Computed values

hexagonal TiMo2GaC2 (P6_3/mmc, #194), Zn_{Ga} defect, 1 in 8 by PBEsol => mean density of states in a window of roughly ±0.4 eV centred on E_F 0.413 states/eV per atom
trigonal SrMnAsO6 (P312, #149) by PBEsol => mean density of states in a window of roughly ±0.4 eV centred on E_F 0.308 states/eV per atom, spin polarization near the Fermi level 99.62 %, largest local spin magnetic moment μ_spin 1.855 Bohr magnetons
monoclinic Co6Cu (C2/m, #12), Ga_{Co} defect (next to 10 Co and 2 Cu), 1 in 30 by HSE06 => mean density of states in a window of roughly ±0.4 eV centred on E_F 0.258 states/eV per atom, spin polarization near the Fermi level -25.04 %, M_tot per cell 54.8 Bohr magnetons, largest local spin magnetic moment μ_spin 2.143 Bohr magnetons
rhombohedral Ba2Pt6GeAs (R-3m, #166), P_{As} defect, 1 in 4 by r²SCAN => mean density of states in a window of roughly ±0.4 eV centred on E_F 0.364 states/eV per atom
Tc2PdPtO8 (P-1) by r²SCAN => mean density of states in a window of roughly ±0.4 eV centred on E_F 0.542 states/eV per atom, mixing enthalpy with respect to P21/c TcPdO4 and P21/c TcPtO4 -1.000 meV per atom
tetragonal AuAg2Sn (P4/mmm, #123), neutral Ag_{Au} defect, 32-atom cell by HSE06 => mean density of states in a window of roughly ±0.4 eV centred on E_F 0.255 states/eV per atom
TiWCoPt (Pmmm), neutral Co vacancy, 32-atom cell by N12 => mean density of states in a window of roughly ±0.4 eV centred on E_F 0.966 states/eV per atom
trigonal Ta4Nb4CN3 (P3m1, #156), neutral N_{i} defect, 48-atom cell by r²SCAN => mean density of states in a window of roughly ±0.4 eV centred on E_F 0.415 states/eV per atom
tetragonal Co2Pt2PdNi (P4mm, #99), Ru_{Co} defect (next to 4 Co and 8 Pt), 12.5% Ru by r²SCAN => mean density of states in a window of roughly ±0.4 eV centred on E_F 0.942 states/eV per atom, spin polarization near the Fermi level -59.06 %, M_tot per cell 22.99 Bohr magnetons, largest local spin magnetic moment μ_spin 2.237 Bohr magnetons
tetragonal TiNbCo5Al (P4/mmm, #123), neutral Nb_{Al} defect, 32-atom cell by r²SCAN => mean density of states in a window of roughly ±0.4 eV centred on E_F 0.587 states/eV per atom, spin polarization near the Fermi level 3.87 %, M_tot per cell 9.5 Bohr magnetons, largest local spin magnetic moment μ_spin 1.505 Bohr magnetons
tetragonal Ti4O5 (I4/m, #87), Pb_{Ti} defect, 1 in 16 by r²SCAN+SOC => mean density of states in a window of roughly ±0.4 eV centred on E_F 0.450 states/eV per atom
cubic Ag3AsSe4 (P-43m, #215), Si_{As} defect, 1 in 4 by MS-PBEl => mean density of states in a window of roughly ±0.4 eV centred on E_F 0.425 states/eV per atom